ZB InAs, potassium at an interstitial site (K(i)), with the pure elements as reservoirs / r²SCAN+rVV10 with HSE06 band edges (remark: a lower state may be missing; not checked against measurements) / E_form (EF at midgap): 0.47 eV / equilibrium charge state for a mid-gap Fermi level: 1 e
tetragonal PbTiO3 in P4mm, indium substituting for lead (InPb), with the pure elements as reservoirs / rev-vdW-DF2 with HSE06 band edges (remark: not checked against measurements) / E_form (EF at midgap): 0.69 eV / equilibrium charge state for a mid-gap Fermi level: 1 e
zinc blende InP, cobalt substituting for indium (CoIn), with the pure elements as reservoirs / rev-vdW-DF2 with HSE06 band edges (remark: not checked against measurements) / E_form (EF at midgap): 1.32 eV / equilibrium charge state for a mid-gap Fermi level: -1 e
monoclinic Ga2O3, copper at an interstitial site (Cu(i)), with the pure elements as reservoirs / r²SCAN with HSE06 band edges (remark: a lower state may be missing; not checked against measurements) / E_form (EF at midgap): 1.71 eV / equilibrium charge state for a mid-gap Fermi level: 1 e